Computed values

barite-type BaSeO4, gap: HSE06, wavelength: 589, thickness: 500; r2SCAN+rVV10; theoretical Kane energy at the minimum direct band gap: 0.08 eV
Nb3C [Pmmn]; r2SCAN; G: 91 GPa; tensile modulus: 238 GPa
naldrettite (Pd2Sb); LDA; ρ: 11.09 g/cc; ΔE vs. competing phases: -3 meV/atom; DOS(EF): 0.23 per eV per atom [experiment: density 10.694 g/cm³ (naldrettite, calculated from X-ray cell)]
RhIr2 (015) [Immm]; r2SCAN; surface energy per unit area: 2.69 J/m2
TbPt2In [Pnma]; r2SCAN; ρ: 13.61 g/cc; ΔE vs. competing phases: 70 meV/atom; DOS(EF): 0.44 per eV per atom
CaNi2SiP (111) [P4/nmm], non-spin-polarized; r2SCAN; work function Φ: 4.06 eV
PtIn31Te16Se32 [Cm]; r2SCAN+rVV10; ρ: 5.13 g/cc; ΔE vs. competing phases: 43 meV/atom; E_coh: 3.23 eV atom⁻¹
Sr7V4Te12O41 [P-1]; HSE06; theoretical band gap: 3.99 eV
SnMo2O8 (011) [P2/c]; r2SCAN; surface energy per unit area: 0.35 J/m2
Ca3Cu2Al7 (01-15) [R-3m]; r2SCAN; surface energy per unit area: 1.13 J/m2
orthorhombic La2CoO4 [Cmce]; r2SCAN; theoretical band gap: 1.28 eV
A15 Nb3Sn (111); r2SCAN; surface energy per unit area: 2.06 J/m2
MgHg2Se3 [Imm2], interstitial iron; r2SCAN+rVV10 (remark: may include the filling of a band); binding energy (BE) of one additional Fe atom: -1.96 eV
orthorhombic Gd2TiO5, interstitial sodium; r2SCAN (remark: may include the filling of a band); binding energy (BE) of one additional Na atom: -0.89 eV; intercalation voltage for one added Na atom: -0.89 V
Sc5Zr4N10 (102) [C2/m]; r2SCAN; surface energy per unit area: 1.35 J/m2
Ca4Ni3(CN)2C [C2/m], temperature: 1600; PET-MAD, by classical dynamics at 300 K; linear thermal expansion coefficient at room temperature from molecular dynamics with a universal interatomic potential: 13.8 ppm/°C